Simulation summary

The (001) surface of rutile-type ZrO2 [P42/mnm] (8.1 Å film) was studied in DFT-PBEsol, where its ionization energy equals 5.2 eV.

A neutral Ge vacancy (V_Ge) (site 3 of 6) in ordered Ge0.75Si0.25 [#156] (in the silicon-rich limit, using a cell of 32 atoms) was studied in MACE-MPA-0 (machine-learned potential), where its E_f equals 1.9 eV.

The (010) face of Cl3 Y2 [#12] (7.7-Å-thick slab) was studied in DFT-PBE, where its specific surface energy equals 0.6 J m⁻².

Within PET-OMat-S (machine-learned potential), a neutral Ni vacancy (V_Ni) in Al4 Co1 Ni1 Ru2 [#166] (pure-element reservoirs, 32-atom supercell) is found to have an E_f of 2.2 eV.